DFT results

## AuSbSe (space group #15)
r²SCAN+rVV10 results
remark: without LO-TO splitting
highest Γ-point phonon frequency: 200 cm-1

## ZrSrO3 (space group #74)
r²SCAN results
remark: without LO-TO splitting
highest Γ-point phonon frequency: 798 cm-1